Calculated properties

## interstitial F in the Rh(100) subsurface, F coverage of 1.7 atoms/nm², most favorable site 2.15 to 4.3 Å beneath the surface
rev-vdW-DF2 results
remark: this method missed its lab check on pure metals
absorption energy (F taken from gaseous HF minus ½ H2, negative if exothermic): 5.17 eV
energy relative to F on the surface: 5.38 eV

## interstitial F in the Pd(111) subsurface, F coverage of 1.7 atoms/nm², most favorable site 2.15 to 4.3 Å beneath the surface
BEEF-vdW on rescaled rev-vdW-DF2 geometries results
remark: the same calculation in rev-vdW-DF2 missed its lab check on pure metals; a host atom moved far off its site
absorption energy (F taken from gaseous HF minus ½ H2, negative if exothermic): 3.07 eV
energy relative to F on the surface: 2.61 eV